Computed values

DFT (PBEsol) run on tetragonal (P42/nmc) Hf0.5Zr0.5O2 with Sn on 6.25% of the cation sites, stress-free, one quasi-random Hf15Zr15Sn2O64 cell (remark: not checked against measurements) finished: theoretical E_g (counting any defect levels) = 3.97 eV